Calculations on a Ga atom (bonded to 4 O; 1.89 Å from the defect) at an O vacancy (charge +2; the missing O was bonded to 3 Ga; nearest metals Ga at 1.8 Å, Ga at 1.9 Å, Ga at 3.3 Å, Ga at 3.5 Å and Ga at 3.6 Å) in amorphous In-Ga oxide (In:Ga = 1:5) with LAK on r2SCAN geometries (remark: such values missed their lab check; a learned potential made the glass; includes a lasting rearrangement of the glass) yield a quadrupole coupling C_Q of ⁷¹Ga of -17.9 MHz.